## Rb2CuNbTe4 [Fddd]
r2SCAN+rVV10 results
volume per atom: 36.0 A^3/atom

## Cu3CdFeGaTa2O12 [P-1]
r2SCAN+U results
volume per atom: 10.5 A^3/atom

## Ac2 In1 Mg1 [Fm-3m, no. 225]
GGA-PBEsol results
volume per atom: 33.0 A^3/atom

## As1 Bi4 Si23 W12 [P4/nmm, no. 129]
r²SCAN results
volume per atom: 15.6 A^3/atom

## Bi2 Te1 [P-3m1, no. 164]
r2SCAN+rVV10 results
volume per atom: 35.0 A^3/atom

## B1 C3 Ca2 N3 O5 [R3, no. 146]
HSE results
volume per atom: 11.1 A^3/atom

## Pd6Au2O9 [C2/c]
r²SCAN results
volume per atom: 13.2 A^3/atom

## CaIn4Se7 [C2]
r²SCAN results
volume per atom: 31.2 A^3/atom